Formula & Symmetry & Case & Method & Result \\
\hline
(10$\bar{1}$0)-oriented rhombohedral Sc$_4$AgCu$_2$Ga surface & R$\bar{3}$m & 5.4 Å film & vdW-DF2 & E$_{vac}$ − E$_F$ 3.1 eV \\
tetragonal Ru$_3$RhAl$_4$ & I4/mmm & - & GGA-PBEsol & B$_0$ 219 GPa \\
hexagonal WRh$_3$ & P6$_3$/mmc & lutetium replacing tungsten, 1 in 6 & r²SCAN & unit-cell parameter a 5.484 Å; cell length c 4.383 Å; average distance from the impurity site to the 12 nearest atoms 2.781 Å; relative change in volume per atom 1.634 % \\
monoclinic CsLiCuAgBr$_4$ & C2 & - & GGA-PBEsol & hole effective mass (harmonic mean over directions) 1.046 m₀; highest Gamma-point phonon wavenumber of the calculated cell 312.5 1/cm; energy relative to the composition-weighted average of CsLiCu$_2$Br$_4$ and CsLiAg$_2$Br$_4$ in their I222 forms 1.304 meV per atom \\